Simulation summary

Within scalar-relativistic r2SCAN, an isolated neutral K–K atom pair (lowest electronic state found, classical scattering by the repulsive part of the potential, K striking K at rest, by laboratory energy) (remark: not checked against measurements) is found to have a nuclear stopping cross section (at 200 eV) of 383 eV Å², a nuclear stopping cross section (at 600 eV) of 622 eV Å², a nuclear stopping cross section (at 2000 eV) of 938 eV Å² and a nuclear stopping cross section (at 6000 eV) of 1220 eV Å².
Within rev-vdW-DF2, sulfur occupying one tungsten site in a single layer of 2H-WS2 in vacuum with both in-plane lattice constants reduced by 2% (remark: not checked against measurements) is found to have a formation energy when neutral (from α-S and bcc W) of 6.35 eV, a formation energy when neutral (W-rich) of 7.58 eV and a formation energy when neutral (S-rich) of 3.90 eV.
SiH3SiH2SiH2 on the Si-terminated (111) surface of C54-phase TiSi2 was studied in optB88-vdW//rev-vdW-DF2 (remark: the same calculation in rev-vdW-DF2 missed its lab check), where its formation energy (against SiH4(g) and H2(g)) equals -0.60 eV.
Ni(CH2CHCH2)2* on Ni(111) was studied in optB88-vdW//rev-vdW-DF2 (remark: the same calculation in rev-vdW-DF2 missed its lab check on binding energies), where its harmonic free energy of adsorption at 10 Pa (200 °C) equals -0.66 eV, its harmonic free energy of adsorption at 10 Pa (300 °C) equals -0.38 eV and its harmonic free energy of adsorption at 10 Pa (400 °C) equals -0.10 eV.